compound	case	theory	remark	core-level O 1s binding energy (from the vacuum level of the adsorbate-free surface, calibrated to one measured line) [eV]	core-level O 1s binding-energy shift (relative to the substrate's own line) [eV]
SiO2 (amorphous, Si-CH3 coverage 4.1 nm⁻²)	O atom (bonded to C and Hf, and to Si of the surface) of intact adsorbed Hf(OMe)4, coverage = 0.69/nm2	HSE06 ΔSCF on r2SCAN+rVV10 geometries	its lab check passed, but had no case like this; one small patch, and a learned potential made the glass	537.80	0.52